Computed values

## Si-terminated tetragonal MoSi$_{2}$(112) surface with one Si atom at 2.5 Å depth replaced by Nb
rev-vdW-DF2 results
remark: this method missed its lab check on pure metals
substitution energy (Nb taken from solid Nb, Si returned to solid Si): 1.27 eV
segregation energy (from the like site 4.4 Å deep, negative if this site is favored): -0.28 eV

## InGaZnO$_{4}$ with an amorphous structure, O atom (bonded to 1 In, 1 Ga and 1 Zn; 3.05 Å from the defect) at interstitial H (charge +1; as a hydroxyl; nearest metals Ga at 2.3 Å, Zn at 2.4 Å, Zn at 2.6 Å, In at 2.8 Å and In at 2.8 Å)
DFT-r2SCAN results
remark: such values missed their lab check; a learned potential made the glass; includes a lasting rearrangement of the glass
quadrupole coupling C_Q of ¹⁷O: 5.89 MHz
field-gradient asymmetry η: 0.45